Relaxed structures from a DFT study of Rh on Zn's site in MgZn7Se8 (F-43m)

They can include metastable forms and reference structures, such as a clean host or a free molecule. Learned potentials proposed many of the starting structures, and made any amorphous part.

A periodic cell (Mg4RhSe32Zn27, charge +1, net moment 2 μB), relaxed in HSE06:
64
Lattice="0 11.4043 0 -11.4043 0 0 0 0 11.4043" pbc="T T T"
Zn -8.542 2.86 0.015
Zn -2.864 8.54 0.003
Se -4.279 1.443 1.43
Se -1.43 4.274 1.42
Se -9.963 7.126 1.426
Se -1.459 9.947 1.433
Se -7.13 9.976 1.418
Se -9.942 1.462 1.452
Se -7.14 4.265 1.473
Se -4.251 7.154 1.469
Zn -8.553 0.003 2.841
Zn -2.841 0.004 2.828
Zn -11.402 2.849 2.841
Zn -2.82 5.723 2.838
Zn -11.399 8.566 2.826
Zn -5.686 8.582 2.838
Zn -5.721 2.847 2.865
Zn -8.563 5.684 2.861
Se -7.159 1.456 4.249
Se -9.949 4.244 4.247
Se -1.432 7.165 4.228
Se -4.241 9.968 4.228
Se -1.417 1.419 4.262
Se -4.216 4.283 4.333
Se -7.129 7.186 4.324
Se -9.985 9.99 4.261
Rh -5.704 5.702 5.646
Zn -2.818 8.584 5.635
Mg -5.694 0.005 5.697
Zn -8.583 2.822 5.689
Zn -2.797 2.794 5.75
Mg -11.398 5.708 5.697
Zn -8.612 8.605 5.745
Zn -0.007 11.399 5.706
Se -4.3 7.094 7.019
Se -9.983 1.419 7.136
Se -7.124 4.279 7.105
Se -1.439 9.965 7.126
Se -4.243 1.444 7.166
Se -1.429 4.237 7.156
Se -9.96 7.161 7.165
Se -7.164 9.97 7.153
Zn -2.849 5.646 8.537
Zn -5.755 8.549 8.533
Zn -8.562 0.003 8.571
Zn -11.397 2.838 8.574
Zn -5.699 2.832 8.55
Zn -8.574 5.705 8.551
Zn -0.014 8.549 8.562
Zn -2.855 11.389 8.562
Se -1.465 1.45 9.948
Se -4.258 4.243 9.936
Se -7.16 7.144 9.935
Se -9.952 9.939 9.946
Se -7.13 1.434 9.98
Se -9.969 4.273 9.981
Se -1.456 7.116 9.956
Se -4.288 9.947 9.955
Mg -11.397 0.006 11.398
Zn -2.856 2.852 11.396
Mg -5.694 5.708 11.399
Zn -0.004 5.695 11.397
Zn -8.551 8.548 11.394
Zn -5.709 11.401 11.397

A periodic cell (Mg4RhSe32Zn27, net moment 3 μB), relaxed in HSE06:
64
Lattice="0 11.4043 0 -11.4043 0 0 0 0 11.4043" pbc="T T T"
Zn -2.852 8.551 0.002
Se -4.274 1.421 1.418
Se -7.156 4.248 1.449
Se -1.422 4.271 1.416
Se -9.983 7.129 1.418
Se -7.133 9.982 1.416
Se -1.452 9.951 1.448
Se -9.947 1.457 1.453
Se -4.245 7.159 1.455
Zn -5.708 2.841 2.839
Zn -0.003 2.847 2.849
Zn -8.563 5.696 2.839
Zn -2.844 5.697 2.84
Zn -5.707 8.559 2.84
Zn -0.006 8.552 2.846
Zn -8.557 11.401 2.849
Zn -2.852 11.398 2.847
Se -7.161 1.455 4.24
Se -9.948 4.243 4.24
Se -4.254 4.251 4.25
Se -7.152 7.15 4.25
Se -1.459 7.159 4.24
Se -4.245 9.945 4.24
Se -1.424 1.421 4.27
Se -9.983 9.98 4.27
Mg -5.698 0.003 5.695
Zn -8.56 2.844 5.7
Zn -2.844 2.841 5.704
Mg -11.401 5.706 5.695
Rh -5.693 5.71 5.689
Zn -8.563 8.56 5.704
Zn -2.844 8.559 5.7
Zn -0.001 11.403 5.701
Se -9.98 1.424 7.125
Se -7.141 4.262 7.135
Se -4.254 7.15 7.147
Se -1.422 9.982 7.128
Se -4.245 1.456 7.157
Se -1.453 4.248 7.151
Se -9.948 7.159 7.157
Se -7.156 9.951 7.151
Zn -0.002 2.849 8.549
Zn -8.554 11.401 8.549
Zn -5.707 2.844 8.554
Zn -8.56 5.696 8.554
Zn -2.844 5.695 8.558
Zn -5.708 8.559 8.558
Zn -0.002 8.55 8.553
Zn -2.853 11.401 8.553
Se -1.457 1.456 9.943
Se -4.245 4.243 9.942
Se -7.161 7.158 9.942
Se -9.947 9.947 9.943
Se -7.131 1.424 9.976
Se -9.98 4.272 9.976
Se -1.424 7.129 9.978
Se -4.274 9.98 9.978
Mg -11.4 0.004 11.397
Zn -2.854 2.847 11.4
Zn -8.554 2.85 11.403
Mg -5.698 5.705 11.397
Zn -0.001 5.697 11.4
Zn -8.557 8.549 11.4
Zn -5.706 11.403 11.4

A periodic cell (Mg4RhSe32Zn27, charge -1, net moment 2 μB), relaxed in HSE06:
64
Lattice="0 11.4043 0 -11.4043 0 0 0 0 11.4043" pbc="T T T"
Zn -8.549 2.855 0.007
Zn -0.013 5.704 0.008
Zn -5.7 11.391 0.009
Se -4.278 1.429 1.42
Se -7.148 4.256 1.448
Se -1.422 4.278 1.419
Se -9.975 7.125 1.42
Se -4.236 7.168 1.434
Se -7.126 9.982 1.42
Se -1.441 9.963 1.438
Se -9.947 1.457 1.46
Zn -2.846 0.009 2.843
Zn -2.855 5.698 2.847
Zn -5.707 8.548 2.849
Zn -11.395 8.558 2.842
Zn -8.543 0.004 2.858
Zn -11.4 2.861 2.858
Zn -5.661 2.894 2.872
Zn -8.511 5.742 2.872
Se -7.148 1.471 4.236
Se -9.933 4.255 4.236
Se -1.441 7.167 4.232
Se -4.237 9.962 4.232
Se -1.423 1.43 4.274
Se -4.265 4.33 4.257
Se -7.074 7.137 4.26
Se -9.974 9.98 4.274
Mg -5.692 0.009 5.689
Zn -8.577 2.826 5.719
Zn -2.876 2.897 5.655
Mg -11.396 5.711 5.689
Zn -8.508 8.527 5.655
Zn -2.865 8.538 5.701
Zn -0.015 11.389 5.695
Rh -5.811 5.588 5.79
Se -10.007 1.397 7.127
Se -4.238 1.473 7.143
Se -1.451 4.256 7.144
Se -4.276 7.126 7.069
Se -9.933 7.166 7.143
Se -7.148 9.952 7.143
Se -1.428 9.976 7.116
Se -7.258 4.146 7.261
Zn -2.86 0.002 8.535
Zn -0.01 2.854 8.544
Zn -2.878 5.74 8.506
Zn -11.403 8.545 8.536
Zn -5.663 8.525 8.505
Zn -8.549 11.393 8.544
Zn -5.718 2.824 8.579
Zn -8.582 5.686 8.578
Se -1.462 1.453 9.942
Se -4.237 4.253 9.934
Se -7.151 7.167 9.933
Se -9.95 9.942 9.942
Se -7.134 1.397 10.003
Se -10.007 4.27 10.003
Se -1.423 7.125 9.968
Se -4.279 9.981 9.967
Mg -11.393 0.011 11.391
Zn -2.857 2.856 11.399
Mg -5.694 5.71 11.392
Zn -8.547 8.546 11.398
Zn -2.844 8.56 11.388

A periodic cell (Mg4RhSe32Zn27, charge -3), relaxed in HSE06 with forces of up to 0.15 eV/Å left:
64
Lattice="0 11.4043 0 -11.4043 0 0 0 0 11.4043" pbc="T T T"
Zn -8.555 8.52 0.003
Zn -2.866 8.537 0.01
Se -4.302 1.416 1.419
Se -9.946 1.46 1.443
Se -1.421 4.262 1.406
Se -9.977 7.096 1.433
Se -1.454 9.949 1.45
Se -7.146 9.985 1.406
Se -7.149 4.248 1.452
Se -4.256 7.152 1.474
Zn -0.008 2.849 2.853
Zn -5.681 2.918 2.929
Zn -2.883 5.645 2.893
Zn -5.755 8.532 2.89
Zn -0.007 8.523 2.854
Zn -8.558 11.397 2.855
Zn -2.874 11.398 2.855
Zn -8.462 5.708 2.951
Se -7.165 1.446 4.243
Se -9.96 4.238 4.247
Se -1.403 1.39 4.27
Se -4.231 4.247 4.283
Se -7.163 7.199 4.285
Se -1.476 7.162 4.257
Se -4.238 9.933 4.257
Se -10.02 10.001 4.266
Rh -5.893 5.529 5.436
Mg -5.696 0.002 5.701
Zn -8.49 2.913 5.74
Zn -2.843 2.869 5.659
Mg 0.001 5.71 5.701
Zn -8.542 8.574 5.669
Zn -0.015 11.392 5.738
Zn -2.942 8.462 5.812
Se -4.448 6.96 6.957
Se -9.975 1.43 7.117
Se -7.096 4.312 7.084
Se -1.438 9.966 7.146
Se -4.245 1.472 7.157
Se -1.457 4.262 7.167
Se -9.934 7.161 7.157
Se -7.142 9.954 7.173
Zn -8.547 0.004 8.549
Zn -11.401 2.862 8.543
Zn -5.778 2.903 8.508
Zn -8.503 5.629 8.51
Zn -2.941 5.804 8.458
Zn -5.604 8.464 8.459
Zn -0.004 8.533 8.556
Zn -2.873 11.401 8.553
Se -1.458 1.454 9.947
Se -4.242 4.256 9.925
Se -7.15 7.163 9.926
Se -7.13 1.419 9.982
Se -9.989 4.278 9.982
Se -1.437 7.123 9.979
Se -9.952 9.946 9.953
Se -4.281 9.966 9.979
Mg -0.001 0.003 11.398
Zn -8.535 2.873 11.396
Zn -2.88 2.853 11.4
Mg -5.702 5.704 11.389
Zn -0.009 5.689 11.403
Zn -5.721 11.39 11.395

A periodic cell (Mg4RhSe32Zn27, charge -2, net moment 1 μB), relaxed in HSE06:
64
Lattice="0 11.4043 0 -11.4043 0 0 0 0 11.4043" pbc="T T T"
Mg -11.399 0.006 -0.001
Zn -8.526 2.878 0.02
Zn -2.874 8.529 0
Se -4.277 1.413 1.413
Se -9.939 1.465 1.448
Se -1.404 4.266 1.407
Se -9.989 7.127 1.414
Se -1.459 9.945 1.436
Se -7.138 9.999 1.408
Se -7.136 4.268 1.485
Se -4.251 7.154 1.477
Zn -8.543 0.015 2.861
Zn -11.389 2.862 2.861
Zn -5.627 2.893 2.897
Zn -2.862 5.657 2.877
Zn -8.51 5.778 2.899
Zn -5.748 8.541 2.879
Zn -0.004 8.55 2.85
Zn -2.853 11.4 2.85
Se -7.15 1.476 4.245
Se -9.927 4.255 4.245
Se -1.455 7.163 4.243
Se -4.242 9.949 4.243
Se -1.392 1.399 4.266
Se -4.201 4.259 4.282
Se -7.139 7.198 4.287
Se -10.003 10.01 4.265
Rh -5.798 5.597 5.583
Mg -5.696 0.011 5.696
Zn -2.838 2.848 5.663
Mg -11.392 5.709 5.696
Zn -2.908 8.497 5.746
Zn -8.552 8.565 5.662
Zn -0.009 11.393 5.723
Zn -8.514 2.89 5.765
Se -4.352 7.054 7.031
Se -9.982 1.422 7.126
Se -1.436 9.968 7.129
Se -4.239 1.465 7.158
Se -7.126 4.279 7.158
Se -1.448 4.252 7.155
Se -9.938 7.165 7.158
Se -7.153 9.956 7.155
Zn -5.75 2.874 8.529
Zn -8.53 5.654 8.53
Zn -2.915 5.749 8.477
Zn -5.656 8.491 8.478
Zn -0.008 8.537 8.55
Zn -8.545 0.006 8.553
Zn -11.399 2.86 8.551
Zn -2.867 11.396 8.55
Se -1.453 1.451 9.946
Se -4.239 4.248 9.937
Se -7.156 7.166 9.937
Se -9.954 9.951 9.946
Se -7.132 1.42 9.994
Se -9.984 4.272 9.993
Se -1.439 7.115 9.967
Se -4.287 9.965 9.969
Zn -2.858 2.853 11.4
Mg -5.696 5.709 11.398
Zn -0.009 5.693 11.397
Zn -8.552 8.547 11.4
Zn -5.712 11.393 11.398

A periodic cell (Mg4RhSe32Zn27, charge +3), relaxed in DD-RSH-CAM with forces of up to 0.11 eV/Å left:
64
Lattice="0 11.4043 0 -11.4043 0 0 0 0 11.4043" pbc="T T T"
Zn -2.844 2.831 0.007
Mg -5.703 5.706 -0.001
Zn -8.579 8.566 0.005
Zn -2.853 8.558 0.015
Se -4.278 1.431 1.438
Se -9.958 1.452 1.447
Se -7.152 4.258 1.429
Se -1.445 4.271 1.437
Se -9.979 7.134 1.438
Se -4.267 7.145 1.447
Se -7.141 9.965 1.437
Se -1.455 9.957 1.446
Zn -5.808 2.783 2.787
Zn -0.015 2.832 2.836
Zn -8.63 5.603 2.785
Zn -2.808 5.773 2.801
Zn -5.641 8.601 2.801
Zn -0.022 8.559 2.843
Zn -8.579 11.397 2.836
Zn -2.854 11.388 2.844
Se -7.157 1.426 4.253
Se -1.448 1.432 4.268
Se -9.984 4.253 4.251
Se -1.452 7.145 4.257
Se -9.979 9.964 4.268
Se -4.267 9.956 4.257
Se -4.36 4.317 4.351
Se -7.097 7.049 4.35
Zn -8.611 2.8 5.6
Zn -2.808 8.601 5.629
Zn -0.004 0.003 5.713
Rh -5.665 5.747 5.659
Mg -0.006 5.707 5.696
Mg -5.703 11.403 5.696
Zn -2.795 2.782 5.801
Zn -8.629 8.616 5.799
Se -7.005 4.404 6.997
Se -9.961 1.449 7.125
Se -1.437 4.258 7.144
Se -4.356 7.053 7.088
Se -9.985 7.15 7.15
Se -7.152 9.973 7.144
Se -1.445 9.966 7.131
Se -4.26 1.425 7.15
Zn -8.572 0.005 8.562
Zn -5.608 2.797 8.605
Zn 0 2.838 8.563
Zn -2.794 5.602 8.621
Zn -8.611 5.802 8.602
Zn -5.808 8.615 8.62
Zn -0.014 8.566 8.571
Zn -2.844 11.395 8.572
Se -9.958 9.956 9.95
Se -7.136 1.45 9.952
Se -1.454 1.452 9.951
Se -9.961 4.277 9.953
Se -4.26 4.252 9.977
Se -7.158 7.149 9.976
Se -1.447 7.134 9.971
Se -4.278 9.964 9.972
Zn -5.727 0.004 11.399
Mg -0.004 0.001 11.401
Zn -8.572 2.84 11.397
Zn -0.004 5.687 11.399

A periodic cell (Mg4RhSe32Zn27, charge +2, net moment 1 μB), relaxed in DD-RSH-CAM:
64
Lattice="0 11.4043 0 -11.4043 0 0 0 0 11.4043" pbc="T T T"
Zn -8.567 2.837 0.001
Zn -0.006 5.692 0.001
Zn -5.712 11.397 0.001
Se -4.28 1.447 1.439
Se -7.143 4.26 1.427
Se -1.438 4.273 1.434
Se -9.956 7.123 1.439
Se -4.242 7.161 1.422
Se -7.13 9.965 1.434
Se -1.442 9.962 1.437
Se -9.956 1.448 1.457
Zn -2.837 0.008 2.831
Zn -5.774 2.83 2.826
Zn -0.001 2.847 2.846
Zn -8.574 5.63 2.826
Zn -2.806 5.776 2.801
Zn -11.396 8.566 2.831
Zn -5.628 8.598 2.802
Zn -8.556 11.403 2.846
Se -1.426 7.161 4.238
Se -4.243 9.978 4.238
Se -7.156 1.449 4.258
Se -1.445 1.448 4.275
Se -9.955 4.248 4.258
Se -4.32 4.391 4.314
Se -7.013 7.084 4.314
Se -9.956 9.959 4.275
Zn -2.807 8.597 5.622
Mg -5.693 0.007 5.689
Zn -8.596 2.808 5.676
Mg -11.397 5.711 5.689
Rh -5.717 5.686 5.714
Zn -0.006 11.398 5.704
Zn -2.831 2.83 5.769
Zn -8.574 8.572 5.769
Se -4.319 7.085 7.009
Se -9.985 1.418 7.134
Se -7.119 4.285 7.116
Se -1.432 4.26 7.138
Se -7.143 9.971 7.138
Se -1.438 9.966 7.124
Se -4.263 1.449 7.152
Se -9.955 7.141 7.152
Zn -2.85 -0.001 8.552
Zn -5.68 2.807 8.593
Zn -0.005 2.837 8.561
Zn -2.831 5.63 8.569
Zn -8.597 5.724 8.593
Zn -5.773 8.572 8.569
Zn 0 8.554 8.552
Zn -8.567 11.398 8.561
Se -7.14 1.418 9.98
Se -1.461 1.448 9.951
Se -4.263 4.248 9.951
Se -9.985 4.264 9.98
Se -7.156 7.141 9.951
Se -1.444 7.124 9.951
Se -9.956 9.943 9.951
Se -4.28 9.96 9.951
Mg -11.396 0.007 11.392
Zn -2.851 2.847 11.4
Mg -5.692 5.711 11.393
Zn -8.557 8.553 11.4
Zn -2.837 8.567 11.392

A periodic cell (Mg4RhSe32Zn27, charge +1, net moment 2 μB), relaxed in DD-RSH-CAM with forces of up to 0.16 eV/Å left:
64
Lattice="0 11.4043 0 -11.4043 0 0 0 0 11.4043" pbc="T T T"
Zn -8.538 2.864 0.012
Zn -2.867 8.537 0.006
Se -4.282 1.445 1.432
Se -9.945 1.459 1.447
Se -1.43 4.274 1.423
Se -9.963 7.122 1.429
Se -7.13 9.976 1.421
Se -1.451 9.955 1.429
Se -7.132 4.272 1.467
Se -4.262 7.143 1.463
Zn -8.551 0.005 2.846
Zn -2.845 0.003 2.832
Zn -11.401 2.852 2.846
Zn -2.825 5.719 2.841
Zn -11.4 8.562 2.83
Zn -5.692 8.576 2.841
Zn -5.718 2.854 2.872
Zn -8.557 5.687 2.866
Se -1.428 7.149 4.237
Se -4.257 9.972 4.236
Se -1.416 1.418 4.262
Se -7.148 1.452 4.258
Se -9.953 4.254 4.256
Se -4.22 4.291 4.339
Se -7.123 7.179 4.33
Se -9.986 9.99 4.26
Zn -2.818 8.584 5.63
Mg -5.695 0.008 5.694
Zn -8.577 2.828 5.692
Zn -2.803 2.798 5.744
Mg -11.395 5.708 5.694
Rh -5.706 5.702 5.656
Zn -8.608 8.599 5.739
Zn -0.007 11.397 5.706
Se -4.289 7.101 7.028
Se -9.984 1.42 7.133
Se -1.422 4.25 7.14
Se -7.119 4.286 7.094
Se -7.152 9.976 7.138
Se -1.442 9.963 7.129
Se -4.258 1.442 7.157
Se -9.962 7.146 7.156
Zn -5.705 2.841 8.542
Zn -2.853 5.638 8.534
Zn -8.566 5.698 8.543
Zn -5.762 8.544 8.53
Zn -8.559 0.003 8.566
Zn -11.398 2.841 8.569
Zn -0.008 8.546 8.559
Zn -2.858 11.395 8.559
Se -4.273 4.25 9.945
Se -7.153 7.131 9.944
Se -4.291 9.943 9.95
Se -7.124 1.432 9.977
Se -1.458 1.446 9.958
Se -9.971 4.279 9.979
Se -1.459 7.114 9.951
Se -9.956 9.946 9.956
Mg -11.395 0.007 11.4
Zn -2.86 2.856 11.396
Mg -5.697 5.706 11.4
Zn -0.006 5.694 11.398
Zn -8.548 8.544 11.395
Zn -5.71 11.4 11.398

A periodic cell (Mg4RhSe32Zn27, net moment 3 μB), relaxed in DD-RSH-CAM with forces of up to 0.11 eV/Å left:
64
Lattice="0 11.4043 0 -11.4043 0 0 0 0 11.4043" pbc="T T T"
Zn -8.551 2.852 -0.001
Zn -2.854 8.55 0.002
Se -4.277 1.421 1.42
Se -9.954 1.45 1.448
Se -7.145 4.259 1.443
Se -1.424 4.273 1.418
Se -9.982 7.126 1.42
Se -4.254 7.149 1.449
Se -7.131 9.979 1.418
Se -1.446 9.958 1.441
Zn -5.707 2.843 2.842
Zn -8.561 5.697 2.842
Zn -2.845 5.698 2.841
Zn -5.706 8.559 2.841
Zn -0.006 8.55 2.848
Zn -2.854 11.397 2.848
Zn -0.004 2.848 2.851
Zn -8.556 11.4 2.85
Se -7.152 1.447 4.248
Se -9.957 4.252 4.248
Se -1.452 7.15 4.249
Se -4.254 9.951 4.249
Se -1.425 1.421 4.272
Se -4.254 4.256 4.251
Se -7.148 7.149 4.251
Se -9.983 9.979 4.272
Mg -5.696 0.003 5.693
Zn -8.558 2.845 5.696
Zn -2.846 2.843 5.703
Mg -11.401 5.708 5.693
Rh -5.694 5.71 5.688
Zn -8.561 8.558 5.703
Zn -2.845 8.559 5.699
Zn -0.001 11.402 5.7
Se -9.979 1.424 7.122
Se -4.253 1.448 7.149
Se -7.143 4.26 7.136
Se -1.446 4.258 7.142
Se -4.255 7.149 7.141
Se -9.956 7.151 7.149
Se -7.146 9.958 7.142
Se -1.423 9.981 7.126
Zn -0.003 2.85 8.547
Zn -8.553 11.401 8.547
Zn -5.706 2.846 8.553
Zn -8.558 5.697 8.553
Zn -2.847 5.696 8.555
Zn -0.003 8.549 8.553
Zn -5.707 8.557 8.555
Zn -2.855 11.4 8.553
Se -7.128 1.424 9.975
Se -1.451 1.449 9.95
Se -9.98 4.275 9.975
Se -4.254 4.252 9.951
Se -7.152 7.15 9.951
Se -1.425 7.126 9.979
Se -9.954 9.953 9.95
Se -4.278 9.979 9.979
Mg -11.399 0.005 11.396
Zn -2.856 2.848 11.4
Mg -5.697 5.707 11.396
Zn -0.001 5.698 11.401
Zn -8.556 8.547 11.4
Zn -5.706 11.403 11.401

A periodic cell (Mg4RhSe32Zn27, charge -1, net moment 2 μB), relaxed in DD-RSH-CAM:
64
Lattice="0 11.4043 0 -11.4043 0 0 0 0 11.4043" pbc="T T T"
Zn -8.549 2.855 0.007
Zn -0.014 5.705 0.009
Zn -5.699 11.39 0.01
Se -4.277 1.427 1.418
Se -7.143 4.261 1.44
Se -1.422 4.276 1.42
Se -9.976 7.126 1.418
Se -4.24 7.164 1.425
Se -7.128 9.981 1.42
Se -1.434 9.97 1.431
Se -9.954 1.45 1.454
Zn -2.844 0.01 2.841
Zn -2.851 5.702 2.844
Zn -11.394 8.56 2.841
Zn -5.703 8.552 2.846
Zn -8.544 0.005 2.857
Zn -11.399 2.86 2.858
Zn -5.661 2.891 2.867
Zn -8.513 5.742 2.868
Se -7.142 1.464 4.24
Se -9.94 4.261 4.24
Se -4.252 4.318 4.245
Se -7.086 7.149 4.247
Se -1.432 7.162 4.236
Se -4.242 9.971 4.237
Se -1.422 1.429 4.273
Se -9.975 9.982 4.273
Mg -5.691 0.01 5.688
Zn -8.583 2.82 5.714
Zn -2.871 2.894 5.655
Mg -11.395 5.712 5.688
Zn -8.511 8.531 5.655
Zn -2.862 8.542 5.697
Zn -0.016 11.388 5.693
Rh -5.821 5.579 5.8
Se -10.01 1.393 7.129
Se -4.242 1.466 7.137
Se -1.443 4.261 7.138
Se -4.264 7.138 7.081
Se -9.941 7.162 7.137
Se -7.142 9.96 7.137
Se -1.428 9.976 7.118
Se -7.278 4.127 7.28
Zn -2.859 0.003 8.536
Zn -0.01 2.853 8.544
Zn -2.874 5.74 8.509
Zn -11.402 8.546 8.537
Zn -5.663 8.529 8.508
Zn -8.55 11.393 8.544
Zn -5.712 2.818 8.585
Zn -8.588 5.692 8.584
Se -1.456 1.447 9.948
Se -4.241 4.259 9.942
Se -7.145 7.163 9.941
Se -9.956 9.948 9.949
Se -7.136 1.395 10.006
Se -10.01 4.268 10.005
Se -1.421 7.126 9.969
Se -4.278 9.983 9.969
Mg -11.392 0.011 11.391
Zn -2.856 2.855 11.398
Mg -5.693 5.711 11.392
Zn -8.548 8.547 11.398
Zn -2.842 8.562 11.386

A periodic cell (Mg4RhSe32Zn27, charge -2, net moment 1 μB), relaxed in DD-RSH-CAM:
64
Lattice="0 11.4043 0 -11.4043 0 0 0 0 11.4043" pbc="T T T"
Zn -8.525 2.879 0.02
Se -4.278 1.412 1.412
Se -9.946 1.458 1.442
Se -1.406 4.267 1.409
Se -9.99 7.126 1.414
Se -7.137 9.996 1.411
Se -1.452 9.952 1.43
Se -7.131 4.274 1.479
Se -4.256 7.148 1.469
Zn -0.003 8.551 2.85
Zn -2.853 11.402 2.85
Zn -8.542 0.015 2.861
Zn -11.389 2.862 2.861
Zn -5.627 2.892 2.896
Zn -2.864 5.66 2.879
Zn -8.51 5.778 2.899
Zn -5.746 8.539 2.881
Se -7.146 1.47 4.25
Se -1.448 7.159 4.248
Se -4.246 9.957 4.248
Se -1.392 1.401 4.267
Se -9.933 4.259 4.25
Se -4.2 4.256 4.278
Se -7.142 7.199 4.283
Se -10.001 10.009 4.266
Rh -5.804 5.59 5.58
Mg -5.695 0.012 5.695
Zn -2.84 2.85 5.665
Mg -11.391 5.709 5.695
Zn -2.91 8.495 5.745
Zn -8.551 8.562 5.664
Zn -0.01 11.391 5.723
Zn -8.513 2.891 5.764
Se -4.347 7.06 7.038
Se -9.983 1.42 7.125
Se -1.439 4.258 7.15
Se -1.438 9.966 7.128
Se -4.244 1.456 7.155
Se -7.128 4.277 7.159
Se -9.947 7.16 7.154
Se -7.147 9.965 7.15
Zn -5.746 2.877 8.526
Zn -8.527 5.659 8.527
Zn -2.917 5.747 8.475
Zn -5.657 8.49 8.477
Zn -8.544 0.007 8.553
Zn -11.398 2.86 8.551
Zn -0.009 8.537 8.55
Zn -2.867 11.395 8.551
Se -4.245 4.253 9.945
Se -7.152 7.161 9.945
Se -7.129 1.422 9.994
Se -1.448 1.445 9.952
Se -9.982 4.275 9.993
Se -1.442 7.113 9.966
Se -9.959 9.956 9.952
Se -4.289 9.962 9.967
Mg -11.398 0.007 11.402
Zn -2.858 2.853 11.401
Mg -5.696 5.709 11.398
Zn -0.01 5.694 11.397
Zn -8.551 8.546 11.401
Zn -2.873 8.53 11.403
Zn -5.71 11.392 11.397

A periodic cell (Mg4RhSe32Zn27, charge -3), relaxed in DD-RSH-CAM with forces of up to 0.10 eV/Å left:
64
Lattice="0 11.4043 0 -11.4043 0 0 0 0 11.4043" pbc="T T T"
Zn -2.878 2.852 0.001
Zn -0.008 5.691 -0.001
Zn -8.556 8.522 0.008
Zn -2.867 8.537 0.01
Se -4.302 1.419 1.423
Se -9.953 1.453 1.437
Se -7.146 4.253 1.44
Se -1.417 4.26 1.407
Se -9.975 7.092 1.435
Se -7.147 9.99 1.405
Se -1.448 9.953 1.444
Se -4.26 7.146 1.469
Zn -0.008 2.849 2.853
Zn -5.687 2.931 2.938
Zn -2.881 5.644 2.893
Zn -5.754 8.534 2.888
Zn -0.003 8.522 2.852
Zn -8.558 11.397 2.854
Zn -2.875 11.399 2.852
Zn -8.449 5.703 2.961
Se -7.16 1.438 4.247
Se -1.405 1.388 4.264
Se -9.968 4.243 4.25
Se -4.224 4.248 4.284
Se -7.16 7.208 4.285
Se -1.47 7.162 4.262
Se -4.24 9.939 4.263
Se -10.023 10.003 4.264
Rh -5.908 5.516 5.428
Mg -5.695 0.001 5.7
Zn -8.483 2.921 5.732
Zn -2.843 2.868 5.66
Mg -0.001 5.711 5.7
Zn -8.544 8.573 5.668
Zn -0.013 11.396 5.735
Zn -2.945 8.459 5.813
Se -4.454 6.953 6.949
Se -9.974 1.43 7.119
Se -7.098 4.309 7.091
Se -1.436 9.968 7.143
Se -4.248 1.465 7.155
Se -1.452 4.266 7.166
Se -9.941 7.158 7.156
Se -7.14 9.958 7.17
Zn -8.548 0.005 8.549
Zn -11.4 2.861 8.544
Zn -5.776 2.903 8.511
Zn -8.503 5.63 8.511
Zn -2.944 5.805 8.455
Zn -5.603 8.461 8.456
Zn -0.006 8.534 8.555
Zn -2.871 11.4 8.552
Se -4.242 4.259 9.931
Se -7.148 7.164 9.932
Se -7.131 1.419 9.985
Se -1.454 1.449 9.952
Se -9.989 4.276 9.985
Se -1.439 7.123 9.981
Se -9.957 9.949 9.956
Se -4.281 9.964 9.978
Mg -0.001 0.001 11.397
Zn -8.538 2.87 11.395
Mg -5.701 5.705 11.386
Zn -5.717 11.393 11.396

A periodic cell (Mg4RhSe32Zn27, charge -3), relaxed in DD-RSH-CAM with forces of up to 0.12 eV/Å left:
64
Lattice="0 11.4043 0 -11.4043 0 0 0 0 11.4043" pbc="T T T"
Zn -8.535 2.873 0.006
Zn -2.868 2.853 0.002
Zn -8.554 8.534 0.006
Se -4.288 1.406 1.405
Se -9.954 1.452 1.444
Se -1.409 4.266 1.405
Se -9.994 7.111 1.411
Se -1.458 9.944 1.441
Se -7.14 9.998 1.404
Se -7.143 4.259 1.476
Se -4.257 7.149 1.46
Zn -2.859 0 2.849
Zn -11.403 8.54 2.849
Zn -8.549 0.002 2.86
Zn -11.402 2.858 2.86
Zn -5.645 2.892 2.895
Zn -2.861 5.662 2.864
Zn -8.501 5.753 2.905
Zn -5.74 8.549 2.861
Se -1.402 1.399 4.27
Se -7.152 1.466 4.256
Se -4.19 4.244 4.252
Se -9.938 4.252 4.258
Se -7.163 7.229 4.252
Se -1.456 7.155 4.251
Se -10.011 10.005 4.27
Se -4.248 9.951 4.251
Rh -5.871 5.545 5.496
Mg -5.702 0.003 5.702
Zn -2.841 2.858 5.669
Mg -11.402 5.704 5.702
Zn -8.552 8.57 5.673
Zn -0.023 11.386 5.723
Zn -8.523 2.881 5.769
Zn -2.931 8.474 5.754
Se -4.388 7.017 7.014
Se -9.998 1.407 7.132
Se -1.455 9.95 7.124
Se -4.251 1.462 7.152
Se -7.142 4.264 7.171
Se -1.452 4.255 7.157
Se -9.944 7.155 7.153
Se -7.151 9.956 7.16
Zn -5.755 2.87 8.536
Zn 0.001 2.861 8.549
Zn -8.536 5.65 8.536
Zn -2.926 5.753 8.471
Zn -5.654 8.479 8.471
Zn -0.016 8.532 8.546
Zn -2.874 11.39 8.545
Zn -8.546 0.003 8.552
Se -1.461 1.441 9.946
Se -4.252 4.251 9.942
Se -7.155 7.153 9.943
Se -9.964 9.943 9.949
Se -7.133 1.416 9.996
Se -9.992 4.274 9.995
Se -1.452 7.111 9.959
Se -4.293 9.953 9.958
Mg -5.706 5.7 11.402
Zn -0.016 5.698 11.389
Zn -2.866 8.538 11.397
Zn -5.709 11.388 11.385
Mg -0.006 11.399 11.403
